DFT results

DFT-r2SCAN run on SrLa2YRu (P4/mmm) finished: unsigned quadrupole coupling constant (QCC) of Ru = 44.1 MHz, maximum ruthenium nuclear quadrupole resonance (NQR) frequency = 13.2 MHz
DFT-r2SCAN run on V2MnCo9 (No. 123) finished: unsigned quadrupole coupling constant (QCC) of Mn = 5.64 MHz, maximum manganese nuclear quadrupole resonance (NQR) frequency = 1.69 MHz
r2SCAN+rVV10 run on KBa2PaS5 (No. 71) finished: unsigned quadrupole coupling constant (QCC) of Ba = 40.3 MHz, maximum barium nuclear quadrupole resonance (NQR) frequency = 20.8 MHz, electric field gradient V_zz at Pa = -14.8 ×10²¹ V/m², EFG asymmetry parameter η at the Pa site = 0.40
DFT-r2SCAN run on HfCuAl (No. 189) finished: unsigned quadrupole coupling constant (QCC) of Al = 2.97 MHz, maximum aluminum nuclear quadrupole resonance (NQR) frequency = 0.887 MHz
r2SCAN+rVV10 run on SrCuVTe3 (No. 11) finished: unsigned quadrupole coupling constant (QCC) of Cu = 6.78 MHz, maximum copper nuclear quadrupole resonance (NQR) frequency = 3.53 MHz, electric field gradient V_zz at V = 2.09 ×10²¹ V/m², EFG asymmetry parameter η at the V site = 0.85, unsigned quadrupole coupling constant (QCC) of V = 2.63 MHz, maximum vanadium nuclear quadrupole resonance (NQR) frequency = 0.520 MHz
r2SCAN+rVV10 run on Ba2ZnZrTe5 (Cmc21) finished: unsigned quadrupole coupling constant (QCC) of Zr = 22.2 MHz, maximum zirconium nuclear quadrupole resonance (NQR) frequency = 6.67 MHz
r2SCAN+rVV10 run on C14H12ClNO2 (No. 2) finished: unsigned quadrupole coupling constant (QCC) of Cl = 68.4 MHz, maximum chlorine nuclear quadrupole resonance (NQR) frequency = 34.3 MHz
DFT-r2SCAN run on Hf2PdAl (No. 129) finished: unsigned quadrupole coupling constant (QCC) of Al = 3.17 MHz, maximum aluminum nuclear quadrupole resonance (NQR) frequency = 0.952 MHz
DFT-r2SCAN run on TaCu3Zn2 (No. 123) finished: unsigned quadrupole coupling constant (QCC) of Zn = 1.43 MHz, maximum zinc nuclear quadrupole resonance (NQR) frequency = 0.429 MHz
DFT-r2SCAN run on NiIrZn (No. 107) finished: unsigned quadrupole coupling constant (QCC) of Zn = 7.87 MHz, maximum zinc nuclear quadrupole resonance (NQR) frequency = 2.36 MHz
DFT-r2SCAN run on MgGaAlS4 (No. 82) finished: unsigned quadrupole coupling constant (QCC) of Ga = 0.197 MHz, maximum gallium nuclear quadrupole resonance (NQR) frequency = 0.098 MHz, electric field gradient V_zz at Al = 0.166 ×10²¹ V/m², EFG asymmetry parameter η at the Al site = 0.00, unsigned quadrupole coupling constant (QCC) of Al = 0.587 MHz, maximum aluminum nuclear quadrupole resonance (NQR) frequency = 0.176 MHz
r2SCAN+U run on K6PuO6 (No. 148) finished: unsigned quadrupole coupling constant (QCC) of O = 2.70 MHz, maximum oxygen nuclear quadrupole resonance (NQR) frequency = 0.765 MHz
DFT-r2SCAN run on HfZrGe (No. 139) finished: unsigned quadrupole coupling constant (QCC) of Zr = 26.9 MHz, maximum zirconium nuclear quadrupole resonance (NQR) frequency = 8.06 MHz, electric field gradient V_zz at Ge = -1.41 ×10²¹ V/m², EFG asymmetry parameter η at the Ge site = 0.00, unsigned quadrupole coupling constant (QCC) of Ge = 6.69 MHz, maximum germanium nuclear quadrupole resonance (NQR) frequency = 1.11 MHz
DFT-r2SCAN run on Zr4MnBi2 (No. 140) finished: unsigned quadrupole coupling constant (QCC) of Mn = 7.81 MHz, maximum manganese nuclear quadrupole resonance (NQR) frequency = 2.34 MHz, electric field gradient V_zz at Bi = 19.7 ×10²¹ V/m², EFG asymmetry parameter η at the Bi site = 0.32, unsigned quadrupole coupling constant (QCC) of Bi = 201 MHz, maximum bismuth nuclear quadrupole resonance (NQR) frequency = 33.2 MHz
r2SCAN+U run on Ba2SrFe2O6 (No. 139) finished: unsigned quadrupole coupling constant (QCC) of Sr = 38.3 MHz, maximum strontium nuclear quadrupole resonance (NQR) frequency = 6.38 MHz, electric field gradient V_zz at Fe = 3.11 ×10²¹ V/m², EFG asymmetry parameter η at the Fe site = 0.00
DFT-r2SCAN run on ScAg8Zn4 (No. 139) finished: unsigned quadrupole coupling constant (QCC) of Zn = 6.68 MHz, maximum zinc nuclear quadrupole resonance (NQR) frequency = 1.99 MHz
DFT-r2SCAN run on Na2MgZnF6 (P21/c) finished: unsigned quadrupole coupling constant (QCC) of Mg = 0.623 MHz, maximum magnesium nuclear quadrupole resonance (NQR) frequency = 0.167 MHz, electric field gradient V_zz at Zn = 0.43 ×10²¹ V/m², EFG asymmetry parameter η at the Zn site = 0.91, unsigned quadrupole coupling constant (QCC) of Zn = 1.28 MHz, maximum zinc nuclear quadrupole resonance (NQR) frequency = 0.343 MHz
DFT-r2SCAN run on BaNiRhSn2 (No. 119) finished: unsigned quadrupole coupling constant (QCC) of Ni = 0.420 MHz, maximum nickel nuclear quadrupole resonance (NQR) frequency = 0.210 MHz, electric field gradient V_zz at Rh = 0.41 ×10²¹ V/m², EFG asymmetry parameter η at the Rh site = 0.00, electric field gradient V_zz at Sn = 12.8 ×10²¹ V/m², EFG asymmetry parameter η at the Sn site = 0.45
DFT-r2SCAN run on TaMo2Si6 (No. 21) finished: unsigned quadrupole coupling constant (QCC) of Mo = 1.50 MHz, maximum molybdenum nuclear quadrupole resonance (NQR) frequency = 0.442 MHz
r2SCAN+U run on SrNiReO6 (C2) finished: unsigned quadrupole coupling constant (QCC) of Ni = 8.04 MHz, maximum nickel nuclear quadrupole resonance (NQR) frequency = 4.11 MHz, electric field gradient V_zz at Re = -14.1 ×10²¹ V/m², EFG asymmetry parameter η at the Re site = 0.23, unsigned quadrupole coupling constant (QCC) of Re = 660 MHz, maximum rhenium nuclear quadrupole resonance (NQR) frequency = 196 MHz
DFT-r2SCAN run on CoIr2Pd (R-3m) finished: unsigned quadrupole coupling constant (QCC) of Pd = 47.1 MHz, maximum palladium nuclear quadrupole resonance (NQR) frequency = 14.1 MHz
DFT-r2SCAN run on NbV2Pd8 (No. 12) finished: unsigned quadrupole coupling constant (QCC) of V = 1.05 MHz, maximum vanadium nuclear quadrupole resonance (NQR) frequency = 0.208 MHz
r2SCAN+rVV10 run on Rb2NaYBr6 (P21/c) finished: unsigned quadrupole coupling constant (QCC) of Na = 0.268 MHz, maximum sodium nuclear quadrupole resonance (NQR) frequency = 0.152 MHz, electric field gradient V_zz at Y = 0.62 ×10²¹ V/m², EFG asymmetry parameter η at the Y site = 0.49
DFT-r2SCAN run on Rb2TiCl2F4 (No. 12) finished: unsigned quadrupole coupling constant (QCC) of Ti = 60.7 MHz, maximum titanium nuclear quadrupole resonance (NQR) frequency = 13.0 MHz, electric field gradient V_zz at Cl = 9.23 ×10²¹ V/m², EFG asymmetry parameter η at the Cl site = 0.05, unsigned quadrupole coupling constant (QCC) of Cl = 18.2 MHz, maximum chlorine nuclear quadrupole resonance (NQR) frequency = 9.12 MHz
r2SCAN+U run on Cu3GeCl2F6 (No. 12) finished: unsigned quadrupole coupling constant (QCC) of Cl = 24.7 MHz, maximum chlorine nuclear quadrupole resonance (NQR) frequency = 12.9 MHz
DFT-r2SCAN run on Ti4SbN2S (No. 187) finished: unsigned quadrupole coupling constant (QCC) of N = 0.123 MHz, maximum nitrogen nuclear quadrupole resonance (NQR) frequency = 0.092 MHz, electric field gradient V_zz at S = 2.81 ×10²¹ V/m², EFG asymmetry parameter η at the S site = 0.00, unsigned quadrupole coupling constant (QCC) of S = 4.71 MHz, maximum sulfur nuclear quadrupole resonance (NQR) frequency = 2.36 MHz
r2SCAN+U run on CrTiGeO6 (P42nm) finished: unsigned quadrupole coupling constant (QCC) of Ti = 13.9 MHz, maximum titanium nuclear quadrupole resonance (NQR) frequency = 2.99 MHz, electric field gradient V_zz at Ge = -1.77 ×10²¹ V/m², EFG asymmetry parameter η at the Ge site = 0.04, unsigned quadrupole coupling constant (QCC) of Ge = 8.40 MHz, maximum germanium nuclear quadrupole resonance (NQR) frequency = 1.40 MHz
r2SCAN+rVV10 run on La2AsSe (No. 141) finished: unsigned quadrupole coupling constant (QCC) of As = 12.8 MHz, maximum arsenic nuclear quadrupole resonance (NQR) frequency = 6.38 MHz, electric field gradient V_zz at Se = 1.47 ×10²¹ V/m², EFG asymmetry parameter η at the Se site = 0.00
DFT-r2SCAN run on Ca2IrCu2 (C2/c) finished: unsigned quadrupole coupling constant (QCC) of Cu = 32.2 MHz, maximum copper nuclear quadrupole resonance (NQR) frequency = 16.3 MHz
r2SCAN+rVV10 run on La4CoSb2 (I4/mmm) finished: unsigned quadrupole coupling constant (QCC) of Sb = 36.0 MHz, maximum antimony nuclear quadrupole resonance (NQR) frequency = 10.8 MHz
DFT-r2SCAN run on Sr2Mg4Zn3Ga (No. 115) finished: unsigned quadrupole coupling constant (QCC) of Ga = 21.0 MHz, maximum gallium nuclear quadrupole resonance (NQR) frequency = 10.5 MHz
DFT-r2SCAN run on SrReO4Cl (No. 12) finished: unsigned quadrupole coupling constant (QCC) of Re = 294 MHz, maximum rhenium nuclear quadrupole resonance (NQR) frequency = 81.9 MHz, electric field gradient V_zz at Cl = 1.73 ×10²¹ V/m², EFG asymmetry parameter η at the Cl site = 0.18, unsigned quadrupole coupling constant (QCC) of Cl = 3.42 MHz, maximum chlorine nuclear quadrupole resonance (NQR) frequency = 1.72 MHz